{"compound": "nickel(II) titanate", "space_group": "R3c, no. 161", "method": "r2SCAN+U", "calculated bandgap [eV]": 3.07}
{"compound": "TaO2(ClO2)", "space_group": "P2_1, no. 4", "method": "r2SCAN meta-GGA", "high-frequency relative permittivity": 4.26}